Simulation summary

At the r²SCAN+rVV10 level, Ba3V2S7 in P63 shows an electron DOS effective mass of 5.6 m_e, an effective density of states at the conduction band edge at 300 K of 3.4e+20 cm^-3, a gap to the next-higher conduction band in the same spin channel of 0.14 eV, an energy distance to the bottom of the conduction band of opposite spin of 0.27 eV, a hole mass of 1.8 m_e and a m$_h$* (DOS) of 4.2 m_e.
According to r2SCAN, Ta2Ni9Ga in P4/mmm has a size of the Ga NMR quadrupolar coupling C$_Q$ of 0.712 MHz and a highest pure quadrupole resonance frequency of gallium of 0.356 MHz.
At the r²SCAN+U shifted to the HSE06 gap level, AlMnKO$_4$ in #10 shows a zero-frequency electronic refractive index of 1.92, an electronic contribution to the dielectric constant of 3.68, a refractive index n (λ = 589 nm) of 1.98, an optical birefringence (λ → ∞) of 0.211, a birefringence at a wavelength of 589 nm of 0.247 and a constringence of 20.
According to r2SCAN, Co$_5$ScP$_3$ in #62 has a volume per atom of 11.5 Å^3/atom.
According to r2SCAN, CuNi$_3$Ge in #63 has a 450 nm reflectance of 50 %, a 550 nm reflectance of 56 %, a 633 nm reflectance of 58 % and a 650 nm reflectance of 58 %.
According to r2SCAN, InZn$_2$Hf$_2$ in #65 has an average atomic basin volume of hafnium from Bader analysis of 16.9 Å3, an average atomic basin volume of zinc from Bader analysis of 17.0 Å3 and an average atomic basin volume of indium from Bader analysis of 23.9 Å3.
According to r²SCAN+rVV10, Np$_3$AgTl$_2$S$_8$ in #8 has a d$_{NN}$(Ag–S) of 2.60 angstrom, a d$_{NN}$(Np–S) of 2.63 angstrom and a d$_{NN}$(Tl–S) of 2.97 angstrom.
According to r2SCAN, Sc$_6$AuS$_4$ in #63 has an electronic density of states at the Fermi level N(E$_F$) of 0.56 per eV per atom.